We ran ωB97M(2)//PBE0-D3(BJ) on gaseous NiCl2(SMe2) and found that its energy of the broken-symmetry singlet relative to the triplet is 17.1 kJ/mol.
When the surface reaction HI_ad → H_ad + I_ad on Mo(110) in the presence of 10.7 preadsorbed O per nm² (1.12 nm² cell) is calculated with RPBE//rev-vdW-DF2 (remark: the layer has a lower arrangement that the search missed; the saddle is mainly another motion than the bond's breaking), the activation barrier from the adsorbed reactant is 0.44 eV.
When C_i in m-hafnia (net spin 1 μB at charge +1 and 0 μB at charge 0) is calculated with r²SCAN (remark: the host also self-traps holes; such energies were too low in their lab check), the vertical emission energy if radiative (hole capture at charge 0) is 1.42 eV and the vertical photoionization energy (hole release from charge +1) is 4.31 eV.
We ran ωB97X-D3(BJ) on gaseous WF2Cl⁺ (triplet, cation of: chlorodifluorotungsten) (remark: a ground state's spin is unsure) and found that its W-F distance (center to ligand) is 1.790 Å, its W-Cl distance is 2.178 Å, its Cl-W-F angle is 111 degrees and its F-W-F angle is 137 degrees.